Calculations on Hf2VSi2Ge in Cmmm (on the lattice of Ti2VSi2Ge) with PBEsol yield a density of states N(E) averaged over approximately EF ± 0.2 eV of 0.507 states/eV per atom.